Simulation summary

When MgCdS2 (P3m1) is calculated with r2SCANh (remark: doubtful: it includes the strain energy of another functional's geometry), the relative energy E_rel (reference: P-4m2 structure) is -0.13 meV atom⁻¹.